DFT results

β-gallium sesquioxide, carbon-on-oxygen substitution (C(O)), O site with 3 Ga ligands, mean bond length 1.91 Å, net spin moment 1 μB when the charge is +3 and 0 μB when it is +2, metastable geometry at charge +2 by HSE06 + one-dimensional multiphonon theory (remark: it has rearranged away from the named sites; one charge is never the lowest (negative U); from an extrapolated curve; near or past the s-wave limit, so it only shows fast capture; such values missed their lab check badly, and real capture can be far faster) → direct multiphonon capture cross-section at 300 K (electron capture at charge +3) 1e-12 cm², direct multiphonon capture cross-section at 150 K (electron capture at charge +3) 2.3e-12 cm², direct multiphonon capture cross-section at 450 K (electron capture at charge +3) 5.9e-13 cm², direct multiphonon capture coefficient at 300 K (electron capture at charge +3) 2.3e-05 cm³/s, activation energy of the capture cross-section near 300 K (electron capture at charge +3) -0.03 eV
Cu native-oxide surrogate, Cu2O(100) with 5.6 bridging OH per square nanometer, reaction [C2H3O2]* + Ru(EtCp)2 → EtCp* + [C2H3O2]Ru(EtCp)* (Ru(EtCp)2 = bis(ethylcyclopentadienyl)ruthenium) at a full inhibitor layer of acetic acid (bound by AcOH + OH* → C2H3O2* + H2O; 5.6 per nm²), surface cell area 1.43 nm², p = 10 Pa by transition-state theory on optB88-vdW//r²SCAN+rVV10 (remark: not checked against measurements; a higher saddle may lie on the way; a surface atom is drawn up, over an unknown barrier; no saddle was found; the product can fall back, so it assumes a further step that takes 1 s; the products lie above the transition state; with estimated vibrations) → log10 of the net rate per site in s⁻¹, ignoring competing reactions (150 °C) -53.8, log10 of the net rate per site in s⁻¹, ignoring competing reactions (250 °C) -46.1, log10 of the net rate per site in s⁻¹, ignoring competing reactions (350 °C) -40.9
atomic I on Co(0001) by rev-vdW-DF2 → zero-point energy change on adsorption 0.01 eV, net Bader charge on the adsorbate -0.23 e, work function change on adsorption (one adsorbate per 0.85 nm²) -0.30 eV, highest harmonic wavenumber of the adsorbate 121 cm-1
reaction 4 Zn(C2H5)2(g) + 2 MoOCl3(g) → Mo(s) + MoO2Cl2(g) + 4 Zn(C2H5)Cl(g) + 4 C2H4(g) + 2 H2(g) by rev-vdW-DF2 (remark: this method missed its lab check, putting depositions too far uphill) → electronic reaction energy -0.20 eV, reaction free energy with each gas at 1 bar (200 °C) -3.68 eV, reaction free energy with each gas at 1 bar (300 °C) -4.29 eV, reaction free energy with each gas at 1 bar (400 °C) -4.89 eV
reaction Ru(CH3)Cp(CO)2* → Ru(CH3)(CO)2* + (Cp)* on Ru(0001) by harmonic transition-state theory on optB88-vdW//rev-vdW-DF2 (remark: the same calculation in rev-vdW-DF2 missed its lab check on barriers; it probably has a faster way to split; DFT didn't follow the whole path) → log10 of the forward rate constant in s⁻¹ (200 °C) 6.6, log10 of the forward rate constant in s⁻¹ (300 °C) 7.8, log10 of the forward rate constant in s⁻¹ (400 °C) 8.7, log10 of the backward rate constant in s⁻¹ (300 °C, per site at unit coverages) -2.0, log10 of the reaction probability per collision from the gas (300 °C) 0.0
otherwise H-covered GaN(0001), strained by −1.5% in its plane, reaction NH2* + H* → NH3(g) (recombinative desorption) at two neighbouring top atoms (Ga-NH2 and Ga-H), H on three top atoms in four, 1.02 nm² cell by rev-vdW-DF2//r²SCAN+rVV10 (remark: not checked against measurements; the surface rearranged as it relaxed) → reaction energy (to the separated products) 2.71 eV, reaction energy (to the adsorbed products, before desorption) 1.06 eV, desorption energy of the gaseous product 1.65 eV
Mo_6 adsorbed on NH-for-N substituted TiN(111) (the next N layer fully replaced by NH), unreacted on the surface by r²SCAN+rVV10 (remark: this method missed its lab check; rests on an intact structure that is metastable against reacting with the surface; an idealized termination) → energy of the heaped or upright form less the flat-lying form -4.19 eV
amorphous Al2O3 with 7.2 OH/nm², reaction [CH3S]* + MoO2Cl2 → Cl* + [CH3S]MoO2Cl at a full inhibitor layer of methanethiol (bound by MeSH + OH* → CH3S* + H2O; 4.5 per nm²), cell footprint 1.11 nm² by r²SCAN+rVV10 (remark: not checked against measurements; one patch of a glass that a learned potential made; the slab has a lower form) → reaction energy (from the separated reactants to the adsorbed products) -1.06 eV, reaction energy (from the separated reactants to the separated products) -0.32 eV
isolated neutral Fe–W atom pair, energies in the center-of-mass system, classical scattering by the repulsive branch of the lowest state identified by scalar-relativistic LDA (remark: not checked against measurements) → momentum-transfer cross section (at 100 eV) 3.78 Å², momentum-transfer cross section (at 300 eV) 2.56 Å², momentum-transfer cross section (at 1000 eV) 1.52 Å², momentum-transfer cross section (at 3000 eV) 0.852 Å²
m-zirconium(IV) oxide, germanium-on-zirconium substitution (Ge(Zr)), charge +1, spin 1/2, about C1 symmetry, nucleus: Zr with 7 O at 2.03 to 2.22 Å, 2.21 Å from the atom with the most spin by DD-PBE0 on HSE06 geometries (remark: the isotropic part lacks core polarization) → axial ⁹¹Zr hyperfine coupling b (A∥ = a + 2b) -0.53 MHz
elemental silicon, substitutional erbium atom (Er(Si)) by r2SCAN (remark: may be far off, from a poor partition) → Bader charge of the Er atom (defect charge +1) 1.49 e, Bader charge of the Er atom (defect charge 0) 1.53 e, Bader charge of the Er atom (defect charge -1) 1.55 e
a single Ru adatom on W(110) with Ga in a quarter of its top layer by transition-state theory on r²SCAN+rVV10 (remark: not checked against measurements; the added element's arrangement is assumed) → rate per path of hopping in the easiest direction (25 °C) 1.1e-08 s⁻¹, rate per path of hopping in the easiest direction (100 °C) 0.00012 s⁻¹, rate per path of hopping in the easiest direction (250 °C) 5.0 s⁻¹, rate per path of hopping in the easiest direction (400 °C) 1800 s⁻¹